Computed values

compound  symmetry  theory  shear modulus [GPa]  modulus of elasticity in tension [GPa]
CrNaAs  #129  r2SCAN+rVV10  27  68
Be$_2$TaZrSi$_2$  #164  r²SCAN  127  304
MnCo2  I4/mmm  r²SCAN  109  272
Ru$_2$CoTi$_2$Si  #164  r²SCAN  93  246
1T-HfSe$_2$  -  r2SCAN+D4  22  53
Ba$_8$Sr$_7$EuO$_{32}$  #1  r²SCAN  35  91
hexagonal perovskite BaNiO3  -  r²SCAN  29.4  80.3
Ga$_5$Ru$_4$Ti  #129  r²SCAN  97  251
Ti$_2$Te$_3$  #148  r2SCAN+rVV10  41  96
LuCa$_2$SbO$_6$  #14  r²SCAN  88  222
Al$_2$MgSiN$_4$  #31  r²SCAN  123  306
Y3Ge2Sb  Pmmn  r²SCAN  44  110